Calculated properties

formula; space group; case; theory; remark; result
Ba2N2Zn; I4/mmm; -; r²SCAN; doubtful; hole mass (harmonic mean over directions) 0.687 m_e
HfO6SnSr2; P4/mbm; -; r2SCAN+rVV10; doubtful; hole mass (harmonic mean over directions) 2.232 m_e
GaAlN2; P3m1; +1.6% biaxial strain in the (0001) plane; revPBE+D3(BJ); -; hole mass (harmonic mean over directions) 0.577 m_e
InKSe2; I-42d; +2% biaxial strain in the (001) plane, other dimensions held; GGA-PBE; -; "hole mass (harmonic mean over directions) 0.649 m_e; energy relative to the unstrained cell 5.087 meV/atom; mean in-plane stress, positive in tension 1.140 GPa"
Tl2CdSnTe4; I-42m; +1.5% uniaxial strain along [110], other dimensions held; GGA-PBE; -; "hole mass (harmonic mean over directions) 0.475 m_e; energy relative to the unstrained cell 0.617 meV/atom; uniaxial stress, positive in tension 0.433 GPa"
h-BN; -; +0.75% uniaxial strain along [0001]; rev-vdW-DF2; doubtful; hole mass (harmonic mean over directions) 1.141 m_e
Br2Hg; -; 2D sheet; GGA-PBE; -; hole mass (harmonic mean over directions) 1.234 m_e
tetragonal rutile O2Sn; -; -; mBJ; -; hole mass (harmonic mean over directions) 1.744 m_e
Ge3N8Si2Zr; Pm; -; GGA-PBE; doubtful; hole mass (harmonic mean over directions) 4.667 m_e
Pb3ZrTi2O9; Cmmm; at 8 GPa; GGA-PBE; -; hole mass (harmonic mean over directions) 0.453 m_e
Al7BN8; P3m1; -; GGA-PBE; -; hole mass (harmonic mean over directions) 0.906 m_e
KS2Sb; C2/c; +1.12% shear strain between [001] and [010]; GGA-PBEsol; -; "hole mass (harmonic mean over directions) 0.810 m_e; energy relative to the unstrained cell 0.072 meV/atom; shear stress 0.072 GPa"
cubic perovskite YAlO3; Pm-3m; -; PW91; -; hole mass (harmonic mean over directions) 0.744 m_e
ordered W0.75Mo0.25O3; I4mm; -1% uniaxial strain along [110]; DFT-LDA; doubtful; hole mass (harmonic mean over directions) 1.634 m_e
Al3AsP2; P3m1; -; DFT-LDA; -; "hole mass (harmonic mean over directions) 0.307 m_e; shear modulus (Hill average) 45.13 GPa; Young's modulus (Hill average) 115.1 GPa; elastic constant C11 154.3 GPa; elastic constant C12 55.44 GPa"
HILi2O; Pnma; -; r²SCAN; doubtful; hole mass (harmonic mean over directions) 2.335 m_e
GeN4SiSn; Pm; -3.6% biaxial strain in the (100) plane; GGA-PBE; doubtful; hole mass (harmonic mean over directions) 2.434 m_e
rhodochrosite (CMnO3); R-3c; -1.5% biaxial strain in the (10-10) plane; GGA-PBE; doubtful; hole mass (harmonic mean over directions) 3.379 m_e
Ba2FN; P-3m1; -; DFT-LDA; -; hole mass (harmonic mean over directions) 1.991 m_e
norsethite BaC2MgO6; R-3c; -; GGA-PBE; -; hole mass (harmonic mean over directions) 4.418 m_e
ottemannite Sn2S3; Pnma; +3% biaxial strain in the (010) plane; DFT-LDA; -; "hole mass (harmonic mean over directions) 0.774 m_e; energy relative to the unstrained cell 6.462 meV/atom; mean in-plane stress, positive in tension 1.419 GPa"
GeMg2N4Si; Pc; -1.5% uniaxial strain along [010]; GGA-PBE; -; "hole mass (harmonic mean over directions) 1.721 m_e; energy relative to the unstrained cell 1.827 meV/atom; uniaxial stress, positive in tension -3.287 GPa"
O3PbSn; P4mm; on the lattice of PbTiO3; GGA-PBEsol; -; hole mass (harmonic mean over directions) 0.665 m_e
GeHfO4; P321; -; r²SCAN; doubtful; hole mass (harmonic mean over directions) 3.544 m_e